Simulation summary

Crystal & Space group & Case & Functional & Remark & Result \\
\hline
NiAs-type ScTe & P63/mmc & +1% uniaxial strain along [1-100] & v2-sregTM & doubtful & mean Fermi velocity 2.847 10⁵ m/s \\
Ba2MgAu & P3m1 & - & PBEsol & doubtful & mean Fermi velocity 2.170 10⁵ m/s \\
Hg$_2$GaAl & C2/m & - & HSE06 & doubtful & mean Fermi velocity 12.64 10⁵ m/s \\
L1₂-ordered Pd$_3$Ag & - & -1.5% (001) biaxial strain & LDA & doubtful & mean Fermi velocity 3.031 10⁵ m/s \\
Ag$_2$SbTe & P-6m2 & - & mBEEF & doubtful & mean Fermi velocity 8.209 10⁵ m/s \\
PtAg$_3$ & Pm-3m & at p = 2 GPa & SCAN & - & mean Fermi velocity 9.186 10⁵ m/s \\
AuZn & P-6m2 & at the lattice parameters of AuAl & r²SCAN & doubtful & mean Fermi velocity 10.06 10⁵ m/s \\
aluminium antimonide & P6$_3$/mmc & - & r2SCAN+D3(BJ) & - & mean Fermi velocity 8.545 10⁵ m/s \\
Sr2RhAg & P4/mmm & - & PBEsol+SOC & - & mean Fermi velocity 5.030 10⁵ m/s \\
In & R-3m & - & optPBE-vdW & doubtful & mean Fermi velocity 10.20 10⁵ m/s \\
AgCu$_3$ & Pmmm & - & SCAN+rVV10 & doubtful & mean Fermi velocity 9.788 10⁵ m/s \\
PdCuSb$_2$ & P-3m1 & - & HSE06 & doubtful & mean Fermi velocity 8.636 10⁵ m/s \\
L12 Ni$_3$Ge & - & -3% (111) biaxial strain & HSE06 & - & mean Fermi velocity 2.036 10⁵ m/s; energy relative to the unstrained cell 27.59 meV/atom; mean in-plane stress, positive in tension -14.15 GPa \\
hcp cadmium metal & - & uniaxial ε_[11-20] = -2.25%, ε$_⊥$ = 0 & PBEsol & doubtful & mean Fermi velocity 12.10 10⁵ m/s \\
Sr$_2$CaAg & P4mm & - & PBEsol+D3(BJ) & doubtful & mean Fermi velocity 3.023 10⁵ m/s \\
TaPd$_2$ & Immm & +3.6% (001) biaxial strain, out-of-plane dimension fixed & PBEsol & - & mean Fermi velocity 4.842 10⁵ m/s; energy relative to the unstrained cell 59.40 meV/atom; mean in-plane stress, positive in tension 15.78 GPa \\
CaZnGe$_2$ & R-3m & - & r2SCAN+D3(BJ)+SOC & doubtful & mean Fermi velocity 5.338 10⁵ m/s \\
W2IrRu & Cmmm & - & PBEsol & doubtful & mean Fermi velocity 5.600 10⁵ m/s \\
MgNiPtZn & F-43m & on the lattice of MgIrPtZn & PBEsol & doubtful & mean Fermi velocity 5.321 10⁵ m/s \\
InZn$_2$ & C2/m & - & rMS-RPBEl & doubtful & mean Fermi velocity 15.04 10⁵ m/s \\
Ca$_2$InSn & P4/mmm & - & PBEsol & doubtful & mean Fermi velocity 6.634 10⁵ m/s \\
Hf$_2$RuRh & Fm-3m & - & LDA & doubtful & mean Fermi velocity 4.356 10⁵ m/s \\
hcp Ir & P63/mmc & - & LDA & doubtful & mean Fermi velocity 5.457 10⁵ m/s \\
LiCu3 & Pmm2 & on the lattice of PdCu3 & optB88-vdW & doubtful & mean Fermi velocity 8.659 10⁵ m/s \\